Computed values

Na3Ag5Se4 (space group P-43m)
functional: PET-MAD-S 1.6 (machine-learned potential)
transverse speed of sound in a polycrystal: 1.396 km/s
elastic Debye temperature: 165.5 K

CsZnBAsPO8 (space group P1)
functional: MACE-MPA-0 (machine-learned potential)
transverse speed of sound in a polycrystal: 2.029 km/s
elastic Debye temperature: 266.8 K

tetragonal ordered Hf2.5Zr0.5SiO8 (space group I-4m2, tetragonal)
functional: MACE-MPA-0+D3(BJ) (machine-learned potential)
transverse speed of sound in a polycrystal: 3.294 km/s
elastic Debye temperature: 502.2 K

monoclinic PbBa3S2O10 (space group Cm, monoclinic)
functional: SevenNet-l3i5 (machine-learned potential)
transverse speed of sound in a polycrystal: 1.325 km/s
elastic Debye temperature: 169.4 K

monoclinic PbSnGe6Te8 (space group Cm, monoclinic)
functional: PET-OMat-S (machine-learned potential)
transverse speed of sound in a polycrystal: 1.696 km/s
elastic Debye temperature: 180.6 K

triclinic SnSiGeO6 (space group P1, triclinic)
functional: rigid-ion Morse (force field)
transverse speed of sound in a polycrystal: 1.905 km/s
elastic Debye temperature: 245.7 K

Zr2TiN3 (space group Immm)
functional: PET-OMAD-S (machine-learned potential)
transverse speed of sound in a polycrystal: 4.386 km/s
elastic Debye temperature: 653.0 K

triclinic ordered SnSe1.75S0.25 (space group P1, triclinic)
functional: PET-MAD-S 1.6 (machine-learned potential)
transverse speed of sound in a polycrystal: 1.531 km/s
elastic Debye temperature: 160.3 K

rhombohedral Fe3CrCo2O8 (space group R-3m, rhombohedral)
functional: rigid-ion Morse (force field)
remark: not the ground state
transverse speed of sound in a polycrystal: 3.685 km/s
elastic Debye temperature: 563.6 K

triclinic WNbHf2O8 (space group P1, triclinic)
functional: PET-MAD-S 1.6 (machine-learned potential)
transverse speed of sound in a polycrystal: 2.981 km/s
elastic Debye temperature: 446.7 K

cubic ordered GaAs0.25P0.75 (space group P-43m, cubic)
functional: GFN1-xTB (tight binding)
transverse speed of sound in a polycrystal: 2.980 km/s
elastic Debye temperature: 348.0 K

monoclinic TiGe2O6 (space group C2, monoclinic)
functional: SevenNet-0 (machine-learned potential)
transverse speed of sound in a polycrystal: 2.254 km/s
elastic Debye temperature: 291.5 K